DFT results

formula; symmetry; system; theory; result; observed
FePdNi2; P4/mmm; -; EAM (force field); bulk modulus B0 146 GPa; -
ordered Si0.5Ge0.5C3; P-4m2; (1,1) superlattice; r2SCAN; electron band mass 0.46 m_e; -
AlGaP2; P-4m2; 2 + 2 superlattice; PET-OMAD-S (machine-learned potential); average volume per atom 20.3 Å^3/atom; -
WSeTe; -; sheet, two layers, parallel, Se over a hollow; rVV10; calculated E_gap 0.68 eV; -
InTe; -; sheet; PBE+D3(BJ); heat of formation -0.19 eV/atom; -
PtSe2; -; sheet, two layers, parallel, Se over Se; PBE+D3(BJ); valence band maximum below the vacuum level 5.29 eV; -
cubic SrHfO3; -; -; PBEsol; calculated E_gap 3.69 eV; band gap 6.1 eV (cubic perovskite)
WSSe; -; sheet, double layer, 180° relative rotation, Se facing a hollow of the other layer; PET-OMat-S+D3(BJ) (machine-learned potential); bilayer E_bind per unit area 0.514 J/m2; -
ordered NiPtGe0.5Si1.5; Pm; (1,1) superlattice; PBEsol; density of states N(E) averaged over approximately EF ± 0.4 eV 0.324 states/eV per atom; -
Bi2S3; -; sheet; HSE06+D3(BJ); valence band maximum below the vacuum level 6.87 eV; -
Co2PtCu; P2/m; -; PBE; magnetization M 0.94 μB per atom; -
Si3H; -; sheet, bilayer, parallel stacking, H over Si; PBE0@PBE; CBM depth below vacuum 3.15 eV; -
Pd2Cu2InSnBi2; P3m1; (1,1) superlattice; r2SCAN; average volume per atom 20.7 Å^3/atom; -
NbW2CrAsP; Pm; 2 + 2 superlattice; rev-vdW-DF2; density of states N(E) averaged over approximately EF ± 0.4 eV 0.569 states/eV per atom; -
Bi2O2S; I4/mmm; -; MACE-MPA-0 (machine-learned potential); heat of formation -1.10 eV/atom; -
SnPbSi2CGe3; Pmm2; (1,1) superlattice; r2SCAN; density of states N(E) averaged over approximately EF ± 0.4 eV 0.283 states/eV per atom; -
Co2AgCuSn4; P2/m; -; PBE; density of states N(E) averaged over approximately EF ± 0.4 eV 0.714 states/eV per atom; -
ordered W0.75Mo0.25; P2/m; -; PET-OMAD-S (machine-learned potential); average volume per atom 15.6 Å^3/atom; -
PtRuNi2Si2Ge2; P1; (2,2) superlattice; PBEsol; density of states N(E) averaged over approximately EF ± 0.4 eV 0.364 states/eV per atom; -
CoPtNi4Cu2; P3m1; (1,1) superlattice; EAM (force field); average volume per atom 11.6 Å^3/atom; -
ordered Cd0.25Hg0.25Zn0.5Te; P3m1; (2,2) superlattice; Stillinger-Weber (force field); average volume per atom 31.0 Å^3/atom; -
PtPdSi; I-4m2; -; rSCAN; density of states N(E) averaged over approximately EF ± 0.4 eV 0.404 states/eV per atom; -
Hf2Zr2NbVN6; P3m1; 2 + 2 superlattice; PBE; magnetization M 0.03 μB per atom; -
GaAlAsP; Pm; 1 + 1 superlattice; PBE; electron band mass 0.12 m_e; -